cubic GaAs, substitutional chromium impurity at the gallium site (Cr_Ga), charge -1, spin 2, about Cs symmetry, nucleus: As with 3 Ga at 2.41 to 2.44 Å and 1 Cr at 2.49 Å, 2.49 Å from the atom with the most spin, mean of 2 alike / HSE06 hybrid DFT (remark: the isotropic part lacks core polarization; in a test radical the isotropic part was over 25% off the all-electron value) / ⁷⁵As A-tensor principal value closest to zero -21.8 MHz / intermediate-magnitude principal value of the ⁷⁵As hyperfine tensor -22.6 MHz / principal HFCC A(⁷⁵As), greatest in magnitude -34.2 MHz